DFT results

Compound & Symmetry & Case & Method & Remark & Surface energy [J/m²] \\
\hline
BeGeN2(210) slab & Pna2_1 & - & r2SCAN+rVV10 & may be polar & 2.57 \\
La3Ni2In7(010) slab & Cmmm & spin-unpolarized & r²SCAN & - & 0.66 \\
Hf3TaGa2 & Fmm2 & (010) surface & r²SCAN & - & 2.47 \\
Ti2Ta3W & P-1 & (010) surface & r²SCAN & - & 2.49 \\
YP5(110) slab & P2_1/m & - & r²SCAN & - & 0.78 \\
YMgCo2Ni2(110) slab & Imm2 & - & r²SCAN & - & 1.79 \\
HgTi3N2 & P63/mmc & (0001) surface & r²SCAN & - & 1.88 \\
Sc4AuAl3(104) slab & P4/mmm & - & r²SCAN & - & 1.23 \\
La2PtGe3 & P6/mmm & (20-21) surface & r²SCAN & - & 0.90 \\
Mn2ZnN & Cmcm & (150) surface & r²SCAN & - & 1.00 \\
Mg14AlBi(10-10) slab & P-6m2 & - & r²SCAN & - & 0.62 \\
HfTi5N5(101) slab & C2/m & - & r²SCAN & - & 1.71 \\
MnGa4(321) slab & Im-3m & - & r²SCAN & - & 1.15 \\
Sc5MgCo4 & R-3m & (01-15) surface & r²SCAN & - & 1.64 \\
BaCrF5(110) slab & P2_12_12_1 & - & r2SCAN+U & - & 0.46 \\
LaVGe3(11-20) slab & P6_3/mmc & - & GGA-PBEsol & - & 1.32 \\
Zr5Sb4(10-11) slab & P6_3/mcm & - & r²SCAN & - & 1.04 \\
SrBe3O4(10-10) slab & P-62c & - & r²SCAN & - & 1.29 \\
TaAs(110) slab & I4_1md & - & r²SCAN & - & 2.05 \\
W2Mn3Si(11-23) slab & P6_3/mmc & - & r²SCAN & - & 2.79 \\
C6O3N6(10-1) slab & P2_1 & - & r2SCAN+D4 & - & 0.13 \\
La2RhSi3(10-11) slab & P6/mmm & - & r²SCAN & - & 1.38 \\
Hf5ZrC4 & C2/m & (11-2) surface & r²SCAN & - & 1.87 \\
LiFe2I6(11-1) slab & C2/c & - & r²SCAN & - & 0.02 \\